Computed values

AgPt in No. 123 was studied in PET-OMAD-S (machine-learned potential) (remark: doubtful: the cell and its end members may not have kept one structure), where its energy of mixing from Pt and Ag in the Fm-3m structure equals 67.29 meV/atom. Ag3Pt in Pm-3m was studied in PBE (remark: doubtful: it includes the strain energy of another functional's geometry), where its energy of mixing from Pt and Ag in the Fm-3m structure equals 10.28 meV/atom.